According to LAK on r²SCAN geometries, a Zn atom (bonded to 4 O; 3.63 Å from the defect) at an O vacancy (charge 0; the missing O was bonded to 1 Ga and 2 Zn; nearest metals Ga at 1.5 Å, Zn at 1.5 Å, Zn at 1.9 Å, Ga at 3.0 Å and Zn at 3.3 Å) in amorphous Ga-Zn-O with Ga:Zn = 1:2 (remark: such values missed their lab check; a learned potential made the glass) has a ⁶⁷Zn quadrupole coupling C_Q (eQV_zz/h) of 25.8 MHz. According to r²SCAN+rVV10, HCOOH adsorbed on bare Pt(111) (coverage 0.94 per nm², intact) has a shortest O(adsorbate)-Pt(surface) bond length of 2.18 Å, a largest adsorption-induced change in C-O bond length of -0.048 Å, a largest adsorption-induced change in O-H bond length of 0.040 Å and a largest adsorption-induced change in C-H bond length of -0.004 Å. At the r²SCAN+rVV10 level, the reaction Si-OH + HBr → Si-Br + H2O of one molecule with one Si-OH bond in amorphous SiO2 with one OH group to six Si (modelled as Si36O75H6) (at one 1.61 Å bond picked as typical, with the attacked Si bonded to 4 O, and the leaving O to 1 H and 1 Si at an angle of 125° to the bond, in the product) (remark: the glass is a bond-switching model) shows an interatomic distance from the attacked Si center to the Br of the reacting molecule of 2.21 Å. According to rev-vdW-DF2, OH on Ir(111) at an initial Cp coverage of 1.9 nm⁻² (slab area 1.61 × 10⁻¹⁴ cm² per cell) (remark: the layer has a lower arrangement that the search missed) has a net charge of the adsorbed species by Bader analysis of -0.48 e, a Δφ on adsorption of 0.09 eV and an upper end of the adsorbate's harmonic vibrational spectrum of 3612 cm-1. At the r²SCAN ΔSCF on r²SCAN+rVV10 geometries level, an N atom (in a molecule with no bond to the surface; bonded to 2 C and Si; accepting an H bond from O) of intact adsorbed SiH3(NMe2) on α-cristobalite SiO2(101) with 4.9 Q³ silanols/nm² (surface coverage 0.61 nm⁻²) (remark: its lab check passed, but had no case like this) shows a N 1s binding energy (referenced to the vacuum level of the adsorbate-free surface, calibrated to one measured line) of 404.77 eV. At the r²SCAN+rVV10 level, zinc-doped Hf0.5Zr0.5O2 in the polar Pca2_1 phase, Zn on 3.12% of cation sites with compensating V_O on 1.56% of O sites (epitaxially strained to the (001) plane of the polar phase at +2% biaxial strain, in its own lowest-energy orientation, single Zr16Hf15ZnO63 SQS) (remark: not checked against measurements) shows a pseudocubic lattice parameter, shortest axis of 4.984 Å, a median of the three pseudocubic lattice parameters of 5.139 Å and a length of the longest pseudocubic cell edge of 5.348 Å. At the HSE06 level, Tc on Hf's site in monoclinic HfO2 (charge +1, spin 1, about C1 symmetry, nucleus: O with 1 Tc at 1.93 Å and 2 Hf at 2.14 to 2.20 Å, 1.93 Å from the atom with the most spin) shows a N_p↑ − N_p↓ in the atom's PAW sphere of 0.051 electrons. According to optB88-vdW//rev-vdW-DF2, CH3CH(CH3)OH* → CH3CH(CH3)O* + H* on Rh(111) already carrying 3.0 × 10¹⁴ CH2CHCH2/cm² (slab area 1.01 × 10⁻¹⁴ cm² per cell) (remark: the same calculation in rev-vdW-DF2 missed its lab check on clean surfaces' barriers) has an E_a from the adsorbed reactant of 0.78 eV. At the rev-vdW-DF2 on r²SCAN+rVV10 geometries level, the reaction Si-O + HBr → Si-Br + H-O of one molecule with one Si-O bond in a-SiOₓ (x = 1.75, Si40O70 model) (averaged over 3 representative bonds) (remark: the same calculation in r2SCAN+rVV10 missed its lab check on reaction energies; the glass is a bond-switching model; at some sites the attacked bond doesn't fully break) shows a Δ_rE relative to the infinitely separated molecule and glass, negative if exoergic of 1.24 eV. At the PBEsol level, the band of the symmetric Ru-C stretch of C bonded to O and Ru (mixed with the skeletal bend at C bonded to O and Ru; one mode per cell) at the reacting site after the step Ru(chd)(CO)3 → Ru(chd)(CO)2* + CO (chd = 1,3-cyclohexadiene) on hydroxylated α-Al2O3(0001) surface with 15.3 bridging OH groups per nm² (computational cell 1.4 nm² in area) (remark: not checked against measurements; the product may have lower forms) shows a surface-normal component of the infrared intensity per cell of 3.3 km/mol. At the r²SCAN level, the carbon–hydrogen complex (C_N–H_i) in 2H-AlN (charge +1, Cs symmetry, local vibrational mode: the 2nd highest of 2, a bend or wag of H across its bond to C) (remark: may lie within the host's longitudinal optical band) shows a harm. freq. of 918 cm-1. According to rev-vdW-DF2, Ru(Me-amd)2(CO)2 adsorbed on Ru(0001) precovered with 23.9 B per nm² (1.59 nm² cell, Me-amd: N,N'-dimethylacetamidinate) (remark: the surface itself rearranges; the search may have missed a lower arrangement of the layer) has a shortest adsorbate-to-substrate N–B bond distance of 1.54 Å, a shortest adsorbate-to-substrate C–B bond distance of 1.63 Å, a shortest adsorbate-to-substrate O–B bond distance of 1.42 Å, a r_max(Ru–N), adsorbate-internal bonds of 2.31 Å, a r_max(C–N), adsorbate-internal bonds of 1.48 Å and a r_max(C–C), adsorbate-internal bonds of 1.50 Å. At the r²SCAN+rVV10 level, the reaction O-H* + In(acac)3 → O-In(acac)2* + Hacac (first ligand exchange) on hydroxylated wurtzite ZnO(0001) with 5.6×10¹⁴ cm⁻² bridging OH groups (slab model with a 1.08 nm² lateral cell) (remark: the polar slab has an unscreened field) shows a ΔE_ZPE of the overall reaction, from separated reactants to separated products of 0.02 eV. At the harmonic transition-state theory on RPBE//rev-vdW-DF2 level, the reaction SiF* → F* + Si* on Si-terminated tetragonal WSi2(112) precovered with 12.1 O per nm² (1.24 nm² cell) (remark: the surface itself rearranges; the layer rearranges into a higher form than its reference, and a lower one may exist; an adsorbed state may be short-lived; may include a further rebuilding of the surface) shows a log10(k_1/s⁻¹), forward step, T = 200 °C of 6.3, a log10(k_1/s⁻¹), forward step, T = 300 °C of 7.4 and a log10(k_1/s⁻¹), forward step, T = 400 °C of 8.2. At the PBEsol on HSE06 geometries level, an O vacancy (charge 0; 4.0 Å into the amorphous In3GaZn2O8 from the interface; nearest its centre are O at 1.5 Å, In at 2.0 Å and Zn at 2.1 Å) in a stack of amorphous HfO2 on amorphous In3GaZn2O8 (remark: atoms' shifts narrowly missed their lab check; one small model of the interface; includes a wider rearrangement of the stack; atoms move off their sites; the defect has rebonded away from its first site) shows an initial-state O 1s XPS shift produced by the defect at a single atomic site 1.5 Å from its center of 0.83 eV, an initial-state In 3d XPS shift produced by the defect at a single atomic site 2.0 Å from its center of 0.00 eV, an initial-state Zn 2p XPS shift produced by the defect at a single atomic site 2.1 Å from its center of 0.70 eV, a change in In 3d binding energy on introducing the defect (initial-state model, single atom, lower in value of 2 kinds of site 2.1 Å from the defect centre) of 0.06 eV, an initial-state In 3d core-level shift (CLS) in binding energy due to the defect for a single atom at 2.1 Å from its centre (higher in value of 2 inequivalent sites there) of 0.16 eV and an initial-state O 1s XPS shift produced by the defect at a single atomic site 2.8 Å from its center of 0.09 eV. According to r²SCAN+rVV10, the surface obtained by adsorbing 4.6 HBr per nm² on the bare (111) face of bixbyite-structured Y2O3 (periodic surface cell, 1.94 nm² in area) (remark: a rebuilt layer, which a real surface needn't reach) has a mean net atomic charge (Bader) of added H with 1 O neighbors of 0.59 e and a mean H-O bond length for added hydrogen bonded to 1 O of 0.968 Å. At the RPBE//r²SCAN+rVV10 level, the etch step (*Si)(*SiF)2SiF + F2(g) → (*Si)(*SiF)SiF2 + *SiF2 (F2 breaking the Si-Si chain bond) on F-covered Si(110) with one adatom bound to each topmost Si (simulation box with 1.25 nm² in-plane area) (remark: not checked against measurements; the molecule's second half may instead land elsewhere or escape) shows a relative energy of the product (separated reactants = 0) of -5.55 eV. At the r²SCAN level, H_i defect in amorphous In-Al-Zn oxide, cation ratio In:Al:Zn = 3:1:2 (154-atom supercell, sample 1, E_F at the CBM, referenced to ½H2) (remark: a learned potential made the glass; not checked against measurements; includes a lasting rearrangement of the glass) shows a lowest formation energy over all sites for a hydroxyl next to two trapped electrons at charge -1 of 0.30 eV. According to PBEsol, a single W adatom on a coherently strained Nb bilayer on a substrate of Ta(110) (remark: the same calculation in r2SCAN+rVV10 missed its lab check on metal adatoms; the added element's arrangement is assumed) has an adatom adsorption energy E_ads (gas-phase atom as zero, negative if bound) of -6.743 eV. According to LAK on r²SCAN geometries, Br-substituted SnO2 (P42/mnm, 1.04% of the O sublattice, dopant concentration 5.7×10²⁰ cm⁻³) (neutral dopant superlattice, r2SCAN cell parameters of the undoped host, mm2 (C_2v) symmetry at the dopant, SOC excluded) (remark: the same calculation in HSE06 missed its lab check; another form is close in energy, and other methods may prefer it) has a Drude effective mass in the c direction of the dopant-free host with the same number of electrons in rigid bands of 0.309 m_e and an in-plane (⊥ c) electron optical mass for the rigid-band host at equal carrier concentration of 0.376 m_e. According to r²SCAN+rVV10, the reaction Hf-N + H2 → Hf-H + H-N of one molecule with one Hf-N bond in Hf2Si2O5N2 in the amorphous state (one low-product-energy Hf–N bond of 2.05 Å, attacked Hf with 3 N and 3 O neighbours, leaving N with 1 Si and 2 Hf neighbours, bond angles of 116° and 130° to it at the leaving N) (remark: barely checked against measurements; a learned potential made the glass; probably about 0.2 eV too low, to judge by coupled cluster on molecules; the search is unsure in glasses with a metal; the attacked bond doesn't fully break) has an E(TS) − E(free molecule) − E(empty glass) of 0.82 eV and an E_TS − E(lowest state of the molecule beside the bond) of 0.46 eV. According to r²SCAN, a cadmium atom occupying a zirconium lattice site (CdZr) in cubic ZrC (Fm-3m, no. 225) (Δμ_i ≤ 0 and vacancy E_f ≥ 0 as the only bounds on the rich limits, no limits from other compounds) (remark: not checked against measurements) has a defect formation energy of dissolved Cd, Zr-rich chemical potentials, bulk Cd reference of 6.01 eV and a defect formation energy of dissolved Cd, C-rich chemical potentials, bulk Cd reference of 4.86 eV. At the rev-vdW-DF2 level, one carbon atom incorporated on the aluminum sublattice in the outermost plane of the aluminum-terminated (100) face of NiAl (C does not stay on-site when relaxed) (remark: this method missed its lab check on pure metals; reference state: a host atom moved far off its site; reference state: metastable, as a structure with a displaced host atom lies lower) shows a solute segregation energy (zero at the corresponding site 5.7 Å deep, negative where this site is more stable) of -2.46 eV. At the rev-vdW-DF2 level, the band of the symmetric Si-H stretch of SiH2 bonded to two O (one mode per cell) at the reacting site after the step O-SiH3* + H2O → O-SiH2(OH)* + H2 (earlier: SiH3(NiPr2) binds at O-H and loses NiPr2 as HNiPr2) on InGaZnO4 (amorphous, surface OH: 6.9 nm⁻²) (computational cell 1.2 nm² in area) (remark: such values missed their lab check in r2SCAN+rVV10; one small patch, and a learned potential made the glass; the product may have lower forms) shows a harm. freq. of 2091 cm-1. According to rev-vdW-DF2 on r²SCAN+rVV10 geometries, one HF molecule on free-standing graphene with an N_4V_2 defect (a divacancy whose 4 rim atoms are N) (remark: r2SCAN+rVV10 missed its lab check on the few such cases measured) has an adsorption energy at the physisorption minimum (negative for binding) of -0.660 eV. At the r²SCAN level, Sn on Zn's site in ZnTe (F-43m) (net spin 0 μB at charge +2 and 1 μB at charge +1) (remark: such values missed their lab check) shows a 0 K emission peak width (FWHM) for capture of a CBM electron by the +2 charge state of 0.17 eV. According to r²SCAN on HSE06 geometries, the hafnium–oxygen complex (HfSi–ON) in β-Si3N4 (charge 0, spin 1/2, on the N site with 3 Si at a mean 1.73 Å, about Cs symmetry, nucleus: O with 2 Si at 1.70 Å and 1 Hf at 2.08 Å, part of the defect, 2.08 Å from the atom with the most spin) (remark: this charge is never the stable one; in a test radical the isotropic part was over 25% off the all-electron value) has an isotropic part of the ¹⁷O hyperfine tensor of 0.05 MHz and a ¹⁷O anisotropic HFCC A_aniso (A∥ = A_iso + 2A_aniso) of -2.04 MHz. At the HSE06 level, oxygen-vacancy–sulfur complex near the interface of an amorphous HfO2 film on amorphous SiO2 (0.3 Å from interface 1 on the amorphous HfO2 side) (remark: one site in one model; the passivant doesn't stay bonded at the defect) shows a net spin moment, q = +6 of 0.00 μ_B, a minimum bond length at the S atom (S–O bond), charge state +6 of 1.423 Å and an IAO-based partial atomic charge on S at total charge +6 of 1.64 e. At the HSE06 level, a manganese atom occupying a silicon lattice site (MnSi) in sinoite (Si2N2O) (μ_tot(q = -1) = 4 μB, μ_tot(q = -2) = 5 μB) (remark: such values missed their lab check) shows an E_rel (q = -1, from the q = -2 geometry) of 1.06 eV, a Huang–Rhys factor S for relaxation in charge state -1 from the geometry of charge state -2 of 23, an effective harmonic phonon energy of the q = -1 potential energy curve in the -1/-2 configuration coordinate diagram of 40 meV, an E_rel (q = -2, from the q = -1 geometry) of 1.06 eV, a Huang–Rhys factor S for relaxation in charge state -2 from the geometry of charge state -1 of 24 and an effective harmonic phonon energy of the q = -2 potential energy curve in the -1/-2 configuration coordinate diagram of 37 meV. According to RPBE at r²SCAN's lattice, the silicon–titanium complex (SiGa–TiGa) in β-Ga2O3 (charge +1, at a 4-fold site of Ga and a 6-fold site of Ga, Cs symmetry, local vibrational mode: the 2nd highest of 4, mainly a stretch of O-Si) (remark: its lab check passed, but had no case like this) has a harm. freq. of 879 cm-1. At the rev-vdW-DF2 level, the reaction Mo((CH3)3CN)2(N(CH3)2)2* → Mo((CH3)3CN)(N(CH3)2)2* + (CH3)3CN* on Mo(321) precovered with 7.8 H per nm² (1.67 nm² cell) (remark: this method missed its lab check on clean surfaces' barriers) shows an E_a from the adsorbed reactant of 0.20 eV and an energy of the activated complex relative to the reactant in the gas phase of -3.92 eV. At the PBE0-D3(BJ) on r²SCAN+rVV10 geometries level, the reaction La-O + CH3OH → La-OCH3 + H-O of one molecule with one La-O bond in LaAlO3 in the amorphous state (single representative site, r(La–O) = 2.64 Å, 7 O on the attacked La, 2 Al + 1 La on the leaving O, angles to the bond 92°/113°) (remark: a learned potential made the glass) shows a calculated band gap at Γ of the host cell before the molecule is added of 5.87 eV and a calculated E_g(Γ) of the cell in the reactant complex of 5.95 eV.